Simulation summary

permingeatite (Cu3SbSe4) was studied in DFT (r2SCAN), where its Drude plasma frequency equals 1.8 eV, its vF,rms equals 0.34 ×10⁶ m/s, its logarithmic average phonon frequency ω_log equals 11 meV, its λ-weighted rms phonon frequency √⟨ω²⟩ equals 14 meV, its λ⟨(ħω)²⟩ equals 42 meV² and its phonon energy ħω where cumulative λ(ω) reaches λ/2 equals 9.4 meV.
Rb2PdI2Br4 (I4/mmm) was studied in r2SCAN+rVV10, where its Rb-projected mean phonon frequency equals 50 cm-1, its Pd-projected mean phonon frequency equals 159 cm-1, its I-projected mean phonon frequency equals 69 cm-1 and its Br-projected mean phonon frequency equals 103 cm-1.
Within DFT (r2SCAN), Ge1 N3 P1 (P21) (300 K) is found to have an ω at 50% κph accumulation (100 nm grains) of 123 cm-1 and an ω at 90% κph accumulation (100 nm grains) of 236 cm-1.
Within r2SCAN+rVV10, Sr6Te3Se2S (C2/m) (at 300 K) is found to have a single-grain lattice thermal conductivity κl (a axis, 100 nm grain) of 3.5 W m-1 K-1, an intragranular κ_lat along the b axis (grain size 100 nm) of 3.6 W m-1 K-1 and a κL along c in a single 100 nm grain of 3.5 W m-1 K-1.